Simulation summary

When B on the Mg site (B_{Mg}) in magnesium oxide (neutral, 1 unpaired electron, B relaxed off the site) is calculated with r2SCAN, the distance r(B–O) to the 3 nearest O atoms adjacent to B or to its site before relaxation is 1.55 Å, the spring constant for stretching between boron and each of the 3 closest oxygen atoms adjacent to it or to its initial position is 6.2 eV/Å², the B–O distance (4th to 6th nearest O among the neighbors of B and of its initial site) is 2.73 Å and the radial force constant for the 4th to 6th shortest B–O contacts (counting O atoms neighbouring B or its unrelaxed site) is 0.1 eV/Å².